crystal, symmetry, system, theory, result
Ta4GaTe4Se4, F-43m, "Al substituting for Ga, 1 in 4", DFT-r2SCAN, density of states within about 0.4 eV of the Fermi energy 0.586 states/eV per atom
La2Pd5PtGa, "Cm, no. 8", -, DFT-PBEsol, density of states within about 0.4 eV of the Fermi energy 0.367 states/eV per atom; mixing energy relative to La2Pt6Ga and La2Pd6Ga in the C2/m structure -7.414 meV per atom
Ru2FeAl, "P4/mmm, no. 123", "germanium on the aluminum site (Ge(Al)), 1 out of 8", DFT-r2SCAN, density of states within about 0.4 eV of the Fermi energy 0.584 states/eV per atom; spin polarisation near the Fermi level 17.55 %; net μ_spin per cell 25.49 μ_B; largest local magnetic moment (spin contribution) 2.928 μ_B
TaCo2Al, Fm-3m, "Cd substituting for Al, 1 in 8", DFT-PBEsol, density of states within about 0.4 eV of the Fermi energy 0.543 states/eV per atom; net μ_spin per cell 14.71 μ_B; largest local magnetic moment (spin contribution) 0.951 μ_B
In3Te4, R-3m, "Rh substituting for In (site 2 of 2), 1 in 12", rVV10, density of states within about 0.4 eV of the Fermi energy 0.349 states/eV per atom
Cu3AsS4, "P-43m, no. 215", "iron on the arsenic site (Fe(As)), 1 out of 4", DFT-HSE06, density of states within about 0.4 eV of the Fermi energy 0.301 states/eV per atom; spin polarisation near the Fermi level 39.16 %; net μ_spin per cell 3.013 μ_B; largest local magnetic moment (spin contribution) 3.778 μ_B
TaW2S4Se2, "Cm, no. 8", -, BEEF-vdW, density of states within about 0.4 eV of the Fermi energy 0.307 states/eV per atom
TaReSi, "P31m, no. 157", "titanium on the tantalum site (Ti(Ta)), 1 out of 9", optB86b-vdW, density of states within about 0.4 eV of the Fermi energy 0.572 states/eV per atom